formula & space group & functional & remark & calculated onset above band gap [eV] & onset of direct absorption at 10 per μm [eV] & direct absorption at 589 nm [per μm] & efficiency of an ideal solar cell 0.5 μm thick by direct absorption [%] \\
\hline
InCdAgS3 & Cm & r2SCAN+rVV10 shifted to the HSE06 gap & - & 0.10 & 3.12 & 5.4 & 28.6 \\
PtTl2BrCl5 & I4mm & r2SCAN+rVV10 shifted to the HSE06 gap & - & 0.86 & 3.55 & 0.00 & 5.8 \\
Ba3TeS2 & Immm & r2SCAN+rVV10 shifted to the HSE06 gap & - & 0.24 & 3.16 & 0.00 & 7.4 \\
Sr3PbH2 & Cmcm & r2SCAN+rVV10 shifted to the HSE06 gap & - & 0.38 & 1.34 & 50 & 11.0 \\
C12H12CdI2N6 & P-1 & r2SCAN+rVV10 shifted to the HSE06 gap & - & 0.53 & 3.09 & 0.00 & 8.3 \\
Hg3PuSe2Cl6 & C2/m & r2SCAN+rVV10 shifted to the HSE06 gap & - & 0.39 & 3.79 & 0.011 & 12.2 \\
AmMn2LaO6 & Pmc21 & r2SCAN+U shifted to the HSE06 gap & - & 0.63 & 2.69 & 3.4 & 14.1 \\
Na2GeAs2 & Ibam & r2SCAN+rVV10 shifted to the HSE06 gap & - & 0.68 & 2.04 & 15 & 16.0 \\
In3AsSe3 & Pmn21 & r2SCAN+rVV10 shifted to the HSE06 gap & - & 0.45 & 2.69 & 5.5 & 22.7 \\
K2Cr2US6 & C2/m & r2SCAN shifted to the HSE06 gap & - & 0.12 & 2.83 & 1.3 & 19.7 \\
CsRbPb2Bi2 & Imm2 & r2SCAN+rVV10 shifted to the HSE06 gap & - & 0.60 & 1.34 & 98 & 10.9 \\
ordered Ge0.1875Si0.8125 & P1 & r2SCAN shifted to the HSE06 gap & - & 1.51 & 3.09 & 0.27 & 6.0 \\
Cs2Hg2CrBr4 & I4/mmm & r2SCAN+rVV10 shifted to the HSE06 gap & - & 0.10 & 2.39 & 0.00 & 13.3 \\
PuSmRb2Te4 & P2/m & r2SCAN+rVV10 shifted to the HSE06 gap & 4f levels left out & 0.11 & 2.71 & 1.1 & 19.2 \\
C17H14O7 & P-1 & r2SCAN+rVV10 shifted to the HSE06 gap & - & 0.03 & 2.75 & 0.00 & 8.3 \\
RuGa2Sr6O12 & C2/m & r2SCAN shifted to the HSE06 gap & - & 0.05 & 1.17 & 11 & 27.5 \\
Rh2PdCs2S4 & Fmmm & r2SCAN+rVV10 shifted to the HSE06 gap & - & 0.02 & 1.31 & 1.1 & 31.2 \\
CoGe & Pnma & r2SCAN shifted to the HSE06 gap & - & 0.74 & 2.03 & 17 & 16.1 \\
Li8Sb2Po & Immm & r2SCAN shifted to the HSE06 gap & - & 0.55 & 2.81 & 2.9 & 16.6 \\
Dy2GeI2 & P-3m1 & r2SCAN+rVV10 shifted to the HSE06 gap & 4f levels left out & 0.45 & 0.94 & 32 & 8.7 \\
InPtAgO4 & Imma & r2SCAN shifted to the HSE06 gap & - & 0.73 & 3.11 & 0.00 & 7.0 \\
Rb2Mg2BiAs & P4mm & r2SCAN+rVV10 shifted to the HSE06 gap & - & 0.14 & 2.52 & 5.2 & 27.4 \\
V4O7F5 & P1 & r2SCAN+U shifted to the HSE06 gap & - & 0.05 & 3.66 & 0.00 & 10.4 \\
K2Cu2GeBr6 & C2/m & r2SCAN+rVV10 shifted to the HSE06 gap & - & 0.22 & 3.11 & 0.00 & 7.4 \\
CrAgBaSe3 & P21/m & r2SCAN shifted to the HSE06 gap & - & 0.24 & 2.08 & 12 & 25.8 \\
TaSr2N3 & Cmcm & r2SCAN shifted to the HSE06 gap & - & 0.20 & 2.76 & 1.2 & 20.9 \\
MoWCa2O6 & P21/c & r2SCAN+U shifted to the HSE06 gap & - & 0.44 & 2.45 & 1.3 & 20.9 \\
SrLi4N2 & I41/amd & r2SCAN shifted to the HSE06 gap & - & 0.27 & 2.75 & 1.0 & 17.1 \\
EuHAt & P4/nmm & r2SCAN+rVV10 shifted to the HSE06 gap & - & 0.45 & 2.99 & 0.00 & 6.0 \\
TaLaON2 & Pmc21 & r2SCAN shifted to the HSE06 gap & - & 0.58 & 3.12 & 0.00 & 7.9 \\
TcBi6O12 & P-1 & r2SCAN shifted to the HSE06 gap & - & 0.19 & 2.37 & 1.9 & 21.7 \\
UPdNaSe3 & Cmcm & r2SCAN shifted to the HSE06 gap & - & 0.32 & 0.99 & 17 & 13.2 \\